{"formula": "La on Ta's site in amorphous TaB2", "case": "mean over sites", "xc": "PBEsol on r2SCAN geometries", "remark": "not checked against measurements; a learned potential made the glass; some hops differ from the host atom's; only 2 sites gave a value; sites were chosen for an easy hop of the host's atom", "binding energy to a neighbouring Ta vacancy (positive if they attract) [eV]": 0.60}
{"formula": "In on Ta's site in amorphous Ni50Ta50", "case": "mean over sites", "xc": "RPBE on r2SCAN geometries", "remark": "not checked against measurements; a learned potential made the glass; only 2 sites gave a value; sites were chosen for an easy hop of the host's atom", "binding energy to a neighbouring Ta vacancy (positive if they attract) [eV]": 0.58, "barrier to hop into a neighbouring Ta vacancy [eV]": 0.09}